Q: What does r2SCAN give for orthorhombic PrAuAl (space group Pnma)?
A: The ħω_ph at 50% of cumulative ρ(77 K) is 8.8 meV.